We ran r²SCAN on SrGaPuO5 in C2/c and found that its closest Ga–O contact distance is 1.85 Å, its closest Pu–O contact distance is 2.09 Å and its closest Sr–O contact distance is 2.45 Å.